DFT results

formula; space group; case; method; remark; nitrogen–oxygen bond distance in the defect center [Å]
HZO; Pc, No. 7; W incorporated on the Hf sublattice neighboring N incorporated on the O sublattice, orthorhombic (polar), (001) planes occupied alternately by Hf and Zr, defect charge +3, O site with CN = 3, C1 local symmetry; PBEsol at r2SCAN's lattice; the structure may be metastable in r2SCAN; 1.447
C-type yttrium oxide; -; N incorporated on the O sublattice neighboring Ca incorporated on the Y sublattice, C1 geometry, q = +1; PBEsol at r2SCAN's lattice; -; 1.385
sapphire (alumina); -; Y incorporated on the Al sublattice neighboring N incorporated on the O sublattice, C1 geometry, q = +1; RPBE at r2SCAN's lattice; -; 1.580
β-gallium oxide; -; Zn incorporated on the Ga sublattice neighboring N incorporated on the O sublattice, charge state +2, 4-fold coordinated Ga site and 3-fold coordinated O site, C1 symmetry; HSE06 at r2SCAN's lattice; -; 1.256